First-principles data

Q: What does HSE06 on r²SCAN geometries give for an O atom (bonded to 2 In and 1 Ga at 1.90 to 2.20 Å) in a-InGaZnO4 at a low density of 4.75 g/cm³ (melt-quench model no. 8, without defects) (remark: such values missed their lab check; a learned potential made the glass)?
A: The quadrupole coupling C_Q of ¹⁷O is 5.42 MHz.